Simulation summary

F-43m AlAs(100) on P42/mnm MgF2(100); r2SCAN+rVV10; work of separation: 1.07 J/m²; shortest distance across: 1.73 Å; interface dipole: 1.22 eV
CuInSe$_2$(101) covered by Si$_2$N$_2$O(100), coincidence cell 2; r2SCAN+rVV10; work of separation: 1.89 J/m²; shortest distance across: 2.06 Å; interface dipole: 2.64 eV
CdTe(100) covered by LaP(100); r2SCAN+rVV10; work of separation: 0.656 J/m²; shortest distance across: 2.56 Å; interface dipole: -0.935 eV
Fd-3m MgAl2O4(111) on R-3m MgB9N(0001); r2SCAN+rVV10; work of separation: 3.13 J/m²; shortest distance across: 1.61 Å; interface dipole: -3.60 eV
Mg$_2$SiO$_4$(101) covered by V$_2$O$_5$(001); r2SCAN+rVV10; work of separation: 0.657 J/m²; shortest distance across: 1.96 Å; interface dipole: 1.79 eV
CuGaSe$_2$(103) covered by Cu$_2$HgGeS$_4$(103); r2SCAN+rVV10; work of separation: 1.29 J/m²; shortest distance across: 2.28 Å; interface dipole: -0.389 eV
cubic CuI(110) covered by hexagonal BN(0001); r2SCAN+rVV10; work of separation: 0.198 J/m²; shortest distance across: 3.50 Å; interface dipole: 0.0149 eV
AcCl$_3$(10$\bar{1}$0) covered by PbSe(111); r2SCAN+rVV10; work of separation: 0.370 J/m²; shortest distance across: 3.27 Å; interface dipole: -0.952 eV